DFT results

r2SCAN+rVV10 run on bare W(110), reaction CCTBA → CO* + C11H10Co2O5* (dissociative adsorption), 1.13 nm² cell (remark: the saddle may be that of another motion) finished: transition-state interatomic distance of the Co–C bond broken in the reaction = 2.91 Å, lower bound on ν_imag at the transition state = 33 1/cm